Simulation summary

DFT-r2SCAN predicts that SiC (P-3m1) has a shear modulus μ of 191 GPa and an elastic modulus (E) of 443 GPa. In the lab, SiC (phase not stated) shows a shear modulus of 190 GPa (ceramic). In the lab, SiC (α (6H), P63mc) shows a Young's modulus of 450 GPa.

DFT-r2SCAN gives Ga$_4$InMg$_2$ (Imm2, orthorhombic) a shear modulus μ of 30 GPa and an elastic modulus (E) of 77 GPa.

r²SCAN+U predicts that ScCu$_3$O$_6$ (Cmmm, orthorhombic) has a shear modulus μ of 79 GPa and an elastic modulus (E) of 208 GPa.

DFT-r2SCAN gives Os$_3$W (P6$_3$/mmc, hexagonal) a shear modulus μ of 230 GPa and an elastic modulus (E) of 579 GPa.

r²SCAN+rVV10 predicts that dicopper selenide (Cu$_2$Se) (P2$_1$/c, monoclinic) has a shear modulus μ of 19 GPa and an elastic modulus (E) of 50 GPa.

r²SCAN+rVV10 predicts that TlAgAlOF5 (Imma) has a shear modulus μ of 29 GPa and an elastic modulus (E) of 70 GPa.

DFT-r2SCAN gives NbTa$_3$ZrN$_6$ (P6$_3$22, hexagonal) a shear modulus μ of 187 GPa and an elastic modulus (E) of 461 GPa.

DFT-r2SCAN gives InIr$_6$HfB (P4/mmm, tetragonal) a shear modulus μ of 138 GPa and an elastic modulus (E) of 356 GPa.